DFT results

| crystal | space group | method | V/N [Å³ per atom] |
|---|---|---|---|
| cubic Co8N | Fm-3m, cubic | GGA-PBEsol | 9.9 |
| orthorhombic ordered Cs0.5K0.25Rb0.25Mg0.5Cd0.5Sb | Fmm2, orthorhombic | GGA-PBEsol | 33.8 |